Computed values

At the rev-vdW-DF2 level, the band of the bend of OH bonded to two Al (the 2nd highest in wavenumber of 3 such; 2 modes per cell) at the reacting site before the step O-H* + SiCl4 → O-SiCl3* + HCl on hydroxylated α-Al2O3(0001), with 15.3 bridging OH per nm² (1.4 nm² cell) (remark: not checked against measurements; less sure, as it couples to atoms that were held) shows an IR intensity per cell from the dynamic dipole normal to the surface of 4.7 km/mol.
At the PBEsol level, the band of the symmetric Si-H stretch of SiH3 bonded to Ge (2 modes per cell) at the reacting site after the step Si2H6(g) → SiH3* + SiH3* (at the two atoms of one dimer (bare Ge and bare Ge)) on otherwise H-terminated Si(001)-2×1 (cell area 2.4 nm²) (remark: not checked against measurements; the product may have lower forms; rough, from few k-points) shows a sum of the two in-plane components of the infrared intensity per cell of 57 km/mol.
At the r2SCAN+rVV10 level, the band of the torsion of OH bonded to Si (the higher in wavenumber of 2 such; one mode per cell) at the reacting site after the step O-Hf(C5H5)(NMe2)2* → O-HfH(C5H5)(NMe2)* + MeN=CH2 (earlier: HfCp(NMe2)3 binds at O-H and loses NMe2 as HNMe2) on (101)-oriented alpha-cristobalite SiO2 with 4.9 Q3 Si-OH surface sites per nm² (cell area 1.6 nm²) (remark: not checked against measurements; the product may have lower forms; less sure, as it couples to atoms that were held) shows an IR intensity per cell from the dynamic dipole normal to the surface of 3.2 km/mol.
According to PBEsol, the band of the bend of NH bonded to two Si (mixed with the antisymmetric Si-N stretch of NH bonded to two Si; 9 modes per cell) on β-Si3N4(0001) with 6.0 F and 6.0 NH per nm² (cell area 1.5 nm²) (remark: not checked against measurements) has an IR intensity per cell from the dynamic dipole normal to the surface of 170 km/mol.